Ba2HfO4 (001) surface [I4/mmm] by the study of adsorption in HSE06+D4 (starting from r2SCAN's structures) → adsorption energy of F by HSE06+D4 0.81 eV
Sr10(O2)(PO4)6 [P-6] by DFT-HSE06 → theoretical band gap 4.20 eV
ZnGa2SiN4 [Pmn21] by DFT-HSE06 → volume 10.8 Å³/atom
β-Li3N (20-21) surface [P6_3/mmc] by DFT-r2SCAN → surface energy 0.81 J/m2
LaNb3O9 (110) surface [Pna2_1] by DFT-r2SCAN → surface energy 1.01 J/m2
Th2NiN [Cmcm] by DFT (LDA) → bulk modulus 136 GPa
LiBa3BiTe2 [Cmce] by DFT-HSE06 → theoretical least direct gap 0.82 eV, theoretical band gap with spin-orbit coupling 0.32 eV
LiSrYbAlSbSe2 [P6_3/mmc] by DFT-r2SCAN → energy of formation -1.48 eV/atom
BaZr4Tc3Sb [I4/mmm] by DFT-r2SCAN → energy of formation -0.59 eV/atom
CdIn2SiN4 [Pmn2_1] by a fit to the RPA's screening (on r2SCAN's bands) → inverse range of the screening 1.37 Å⁻¹
NiZr2Te4 [P-3m1], no spin by DFT-r2SCAN → volume 29.8 Å³/atom
HfTi2O6 [I4_1/amd] by r2SCAN+rVV10 → net moment 0.00 μB/atom